DFT results

monoclinic ScAu4 intermetallic (space group C2/m, monoclinic), neutral Sc vacancy, 30-atom cell / PBEsol (remark: doubtful: the average over energy may be far from the value at the Fermi level itself, and can even change the other way) / density of states within about 0.4 eV of the Fermi level: 0.338 states/eV per atom
monoclinic PtNi2Cu3 intermetallic (space group Cm, monoclinic), neutral Pt-on-Cu antisite defect (site 3 of 3), 36-atom cell / PBEsol / largest spin moment on one atom: 0.088 μB
RuPtAl4 (space group R-3m) / MS2 / density of states within about 0.4 eV of the Fermi level: 0.451 states/eV per atom
rhombohedral bismuth selenide (Bi3Se4) (space group R-3m, rhombohedral), Br substitutional on Se (6-fold site), 1 in 16 / HSE06+D3(BJ) / substitution energy: 0.46 eV